Calculated properties

Compound, Space group, System, Method, Remark, γ_surf [J m-2]
anti-Ruddlesden–Popper Ca4As2O, I4/mmm, "(100) surface, 9.0 Å film", PBEsol, -, 0.89
InScN2, C2/m, "(010) face, t_film = 4.8 Å", PET-MAD-S 1.6 (machine-learned potential), -, 2.56
AlGaN2, P3m1, "(11-20) face, t_film = 4.7 Å", PET-OMat-S (machine-learned potential), -, 2.02
InGa4, P4/nbm, "(100) surface, 8.6 Å film", PBE, doubtful: it includes the strain energy of another functional's geometry, 0.42
B2 CoFe, Pm-3m, "(110) surface, 11.9 Å film", PBE, doubtful: it includes the strain energy of another functional's geometry, 2.26
L11 PtPd, R-3m, "(11-20) surface, 7.0 Å film", LDA, doubtful: it includes the strain energy of another functional's geometry, 2.52
Ga5As4Sb, Cm, "(010) face, t_film = 8.1 Å", PBE, doubtful: it includes the strain energy of another functional's geometry, 0.51
GaInCu2O4, P-3m1, "(10-10) face, t_film = 10.9 Å", rSCAN, doubtful: it includes the strain energy of another functional's geometry, 0.72
GaMnGe, P4/nmm, "(100) face, t_film = 5.9 Å", PBE, -, 1.14
Cd2SSe, P3m1, "(11-20) surface, 6.4 Å film", PET-OMAD-S+D3(BJ) (machine-learned potential), -, 0.58
ThGe2, Cmmm, "(100) face, t_film = 6.0 Å", r2SCAN+D3(BJ)-ATM, doubtful: it includes the strain energy of another functional's geometry, 1.25
alpha-Ga2O3, R-3c, "(0001) surface, 9.1 Å film", PBE+D3(BJ), doubtful: it includes the strain energy of another functional's geometry, 1.51